triclinic ordered Ge2.5Si2.5C (space group P1), neutral Ge-site vacancy (site 1 of 5), 48-atom supercell, elemental reference states
functional: DFT-r2SCAN
energy of formation: 0.3 eV

monoclinic Na2LaSbTe4 (space group P2/m), neutral La-on-Sb antisite defect, 32-atom supercell, elemental reference states
functional: DFT-PBEsol
energy of formation: -3.8 eV

InSb5Te9 (space group P3m1), neutral Te vacancy (site 3 of 9), 45-atom cell, from the pure elements
functional: rVV10
energy of formation: 1.6 eV

monoclinic ordered Cd0.5Zn0.5Se0.875Te0.125 (space group Pm), neutral Se-site vacancy (site 5 of 7), 32-atom supercell, elemental reference states
functional: DFT-r2SCAN
energy of formation: 3.0 eV

monoclinic K2CdPbO4 (space group P2/m), neutral K-site vacancy (site 1 of 2), 32-atom supercell, elemental reference states
functional: DFT-PBEsol
energy of formation: 3.2 eV

rhombohedral Zr2IrCo (space group R-3m), neutral Ir-site vacancy, 32-atom supercell, elemental reference states
functional: r²SCAN+rVV10
remark: doubtful: it includes the strain energy of another functional's geometry
energy of formation: 2.9 eV

ikunolite (Bi4S3), neutral interstitial Bi, 28-atom host supercell, Bi-rich regime
functional: HSE06+D3(BJ)
remark: doubtful: it includes the strain energy of another functional's geometry
energy of formation: 1.2 eV

orthorhombic ordered BeHgS0.5Te1.5 (space group Pmm2), neutral S-site vacancy, 32-atom supercell, elemental reference states
functional: MACE-MPA-0 (machine-learned potential)
energy of formation: 1.2 eV

triclinic LaIrZn11 (space group P-1), neutral Zn-site vacancy (next to 1 Ir, 1 La and 12 Zn), 26-atom supercell, elemental reference states
functional: DFT-PBEsol
energy of formation: 1.2 eV

tetragonal TaNbRu5Co (space group P4/mmm), neutral Nb-on-Ta antisite defect, 32-atom supercell, elemental reference states
functional: DFT (LDA)
remark: doubtful: it includes the strain energy of another functional's geometry
energy of formation: 0.3 eV

tetragonal ordered ZnS0.4Se0.2Te0.4 (space group I-4m2), neutral interstitial Se, 30-atom supercell, elemental reference states
functional: r²SCAN+D4
energy of formation: 1.7 eV

orthorhombic ordered ScSe0.75S0.25 (space group Cmmm), neutral Se-site vacancy (site 2 of 2), 32-atom supercell, elemental reference states
functional: DFT-r2SCAN
energy of formation: 4.1 eV

Ca2IrRh3 (space group R-3m), neutral Ir vacancy, 24-atom cell, from the pure elements
functional: DFT-r2SCAN
energy of formation: 1.5 eV

hexagonal La3VAlS7 (space group P63), neutral Al-on-La antisite defect, 24-atom supercell, elemental reference states
functional: DFT-HSE06
remark: not the ground state; doubtful: it includes the strain energy of another functional's geometry
energy of formation: 4.7 eV

cubic Ti4P3 (space group I-43d), neutral P-site vacancy, 28-atom host supercell, P-rich regime
functional: DFT-r2SCAN
energy of formation: 3.0 eV

tetragonal Sc4NiCu3 (space group P4/mmm), neutral Sc-site vacancy (8-fold site), 32-atom supercell, elemental reference states
functional: DFT-HSE06
remark: doubtful: it includes the strain energy of another functional's geometry
energy of formation: 2.6 eV

tetragonal SrCoSi (space group P4/nmm), neutral Si-site vacancy, 24-atom supercell, elemental reference states
functional: DFT-r2SCAN
energy of formation: 3.6 eV

HfPdNiAl (space group P-3m1), neutral Al interstitial, 32-atom cell, from the pure elements
functional: DFT (LDA)
remark: doubtful: it includes the strain energy of another functional's geometry
energy of formation: -0.2 eV

SrLa2HfO6 (space group R3), neutral La vacancy (site 1 of 2), 40-atom cell, from the pure elements
functional: AM05
remark: doubtful: it includes the strain energy of another functional's geometry
energy of formation: 11.9 eV

rhombohedral TaIrCoAl (space group R3m), neutral Co-on-Ir antisite defect, 32-atom supercell, elemental reference states
functional: DFT-HSE06
remark: doubtful: it includes the strain energy of another functional's geometry
energy of formation: 1.8 eV

trigonal Ni3Au2CuSn6 (space group P-3m1), neutral Au-site vacancy, 36-atom supercell, elemental reference states
functional: DFT-HSE06
remark: doubtful: it includes the strain energy of another functional's geometry
energy of formation: 1.2 eV

MgY3N (space group Pm-3m), neutral Y vacancy, 40-atom cell, from the pure elements
functional: DFT-r2SCAN
energy of formation: 2.6 eV

monoclinic Ti7CuAl6 (space group P2/m), neutral Ti-site vacancy (site 2 of 4), 28-atom supercell, elemental reference states
functional: SevenNet-l3i5 (machine-learned potential)
energy of formation: 1.8 eV

monoclinic Al7P2As5 (space group Cm), neutral As-site vacancy (site 4 of 5), 42-atom supercell, elemental reference states
functional: DFT-HSE06
remark: doubtful: it includes the strain energy of another functional's geometry
energy of formation: 4.5 eV